Simulation summary

Task: estimate the PET-MAD-S 1.6 (machine-learned potential) result for GaAl2P2As (space group Imm2).
Answer: enthalpy of formation -0.63 eV per atom

Task: estimate the GGA-PBEsol result for HfZrGe₂O₈ (space group C2) (remark: doubtful: it relaxed to a cell whose proportions differ from the given one's by over 8%).
Answer: calculated largest Eg near the Fermi energy 4.032 eV and calculated HOMO-LUMO gap 4.032 eV

Task: estimate the GGA-PBE result for a neutral arsenic vacancy defect in ordered InSb₀.₂₅As₀.₇₅ (space group P4̄3m) (cell size N_atoms = 32) (remark: doubtful).
Answer: M_tot per cell 0.001 μ_B and largest on-site spin moment 0.000 μ_B

Q: What does vdW-DF-cx give for rock salt sodium fluoride?
A: The calculated electronic band gap is 6.26 eV.
When it is measured, the band gap is 12.0 eV (298 K, approximate value).

Task: estimate the r²SCAN result for the palladium monosilicide (001) surface (space group P2₁3) (t_film = 7.2 Å) (remark: doubtful: it includes the strain energy of another functional's geometry).
Answer: surface energy σ 0.54 J m⁻²

Task: estimate the r2SCAN+rVV10 result for the (001) surface of C2/c clinoferrosilite (ferrous metasilicate) (t_film = 9.9 Å) (remark: doubtful: it includes the strain energy of another functional's geometry).
Answer: surface energy σ 1.60 J m⁻²

Task: estimate the r²SCAN result for a neutral scandium antisite on the lithium site in LiCoSc₂ (space group Fm3̄m) (pure-element reservoirs, 32-atom supercell).
Answer: defect formation enthalpy ΔHf 0.75 eV

Q: What does r²SCAN give for an arsenic-for-germanium substitution in GeSi₅ (space group P2/m) (substituted fraction x = 1/4)?
A: The calculated largest Eg near the Fermi energy is 0.529 eV and the calculated HOMO-LUMO gap is 0.000 eV.

Task: estimate the GGA-PBE result for the (100) surface of VCrPt4 (space group C2/m) (8.4 Å film) (remark: not the ground state).
Answer: surface energy σ 1.98 J m⁻²

Q: What does GGA-PBEsol give for the ordered Hf₀.₅Ti₀.₅N (010) surface (space group Pmmn) (t_film = 8.8 Å)?
A: The work function Φ is 2.49 eV.

Q: What does SevenNet-l3i5 (machine-learned potential) give for V₂Pt₅NiSi₈ (space group Pm)?
A: The incompressibility is 179 GPa.

Task: estimate the r²SCAN result for the TiIrSi₂ (010) surface (space group Pmc2₁) (t_film = 13.9 Å).
Answer: work function Φ 4.72 eV

Q: What does GGA-PBEsol give for Zr substituting for Ti in Hf3TiN4 (space group Pm-3m) (1 in 4)?
A: The electronic DOS in a window of about ±0.4 eV centered on the Fermi energy is 0.334 states/eV per atom.

Q: What does GGA-PBE give for a (0001)-cut slab of ReFe₃ (approximately 10 Å in thickness, {0001}-oriented in the parent hexagonal frame, osmium in place of the outermost iron) (remark: doubtful)?
A: The work function Φ is 5.31 eV.

Task: estimate the r²SCAN result for the Au₃Mg₂ (0001) surface (space group P3̄m1) (t_film = 11.2 Å) (remark: doubtful).
Answer: electronic DOS in a window of about ±0.2 eV centered on the Fermi energy 0.366 states/eV per atom

Task: estimate the HSE06@PBE result for a (010)-cut slab of disilicon dinitride oxide (film thickness ~8 Å).
Answer: calculated electronic band gap 4.51 eV